First-principles data

compound	case	method	remark	electron affinity (EA) [eV]
ordered GaSe₀.₅S₀.₅	sheet	DFT-LDA	doubtful	3.8
Bi1 Sb1 Se3	sheet, uniaxial ε = -1% along the shortest lattice translation	HSE06@PBE	doubtful	4.8
ordered PbS₀.₅Se₀.₅	sheet	vdW-DF-cx	doubtful	3.0
ordered Hf₀.₅Ti₀.₅S₃	sheet, under an in-plane biaxial strain of +2%	DFT (PBE)	doubtful	5.2
ordered GeSe₀.₅Te₀.₅	sheet	r2SCAN+rVV10	-	3.6
ordered GaSe₀.₂₅S₀.₇₅	sheet	r2SCAN+D3(BJ)	doubtful	3.6
ScCl3	sheet, on the lattice of FeCl3	DFT-LDA	-	4.7
ordered Sn₀.₇₅Ge₀.₂₅S₂	sheet, uniaxial ε = +1% along the shortest lattice translation	r2SCAN meta-GGA	-	5.5
Hf2 Pt1 S5 Se1	sheet, ΔL/L0 = +2% along the in-plane direction orthogonal to a shortest lattice vector, other dimensions clamped	DFT (PBE)	doubtful	4.9
Cl1 Sc1 Te1	sheet	r2SCAN meta-GGA	doubtful	3.6
CaCdCl4	sheet	RPBE	-	4.0
As1 F1 Pt1	sheet, +0.75% in-plane uniaxial strain perpendicular to the shortest lattice vector	DFT (PBE)	doubtful	4.1
WSSe	sheet	HSE06 hybrid DFT	doubtful	3.8
ZrSSe	sheet	WC	doubtful	5.1
cadmium iodide (CdI₂)	sheet, under an in-plane biaxial strain of -2%	PW91	-	3.9
germanium selenide (GeSe)	sheet, keeping the GeS lattice	DFT-LDA	-	3.5
Pt1 S1 Se1	sheet, under an in-plane biaxial strain of -1.5%	r2SCAN meta-GGA	-	4.4
S5 Se1 W3	sheet	DFT (PBEsol)	doubtful	3.6
As1 Cl1 Te1	sheet	HSE06 hybrid DFT	-	3.7
Cl2 In1 Se2 Y1	sheet	RPBE	doubtful	4.0
Ca1 H2 O2	sheet	PW91	-	1.3
ordered InTe₀.₂₅Se₀.₆₂₅S₀.₁₂₅	sheet, -1.5% in-plane uniaxial strain perpendicular to the shortest lattice vector	DFT (PBEsol)	-	4.2
Mo1 Se1 Te1	sheet	DFT-LDA	-	4.0
tungsten ditelluride (WTe₂)	sheet, +0.8% in-plane uniaxial strain perpendicular to the shortest lattice vector	HSE06@PBE	doubtful: the step to a band edge, which was taken from another method's bands, may not hold here	3.1
ordered WS₁.₅Se₀.₅	sheet	DFT (PBEsol)	doubtful	3.5
GaTe	sheet	r2SCAN meta-GGA	-	3.7
molybdenum disulfide (MoS₂)	sheet, under an in-plane biaxial strain of -1.6%	DFT (PBE)	-	3.9
Al1 B3 N2 P2	sheet, under an in-plane biaxial strain of -3%	DFT (PBE)	doubtful	3.7
PtSe2	sheet, +0.75% biaxial strain in its plane	PBEsol+SOC	-	4.4
Ga1 H1 O2	sheet	DFT (PBE)	-	3.2
Hf3 S1 Se5	sheet, under an in-plane biaxial strain of +0.8%	HSE06@PBE	-	4.5
ordered CrICl₀.₅Br₁.₅	sheet	DFT (PBE)	doubtful	4.9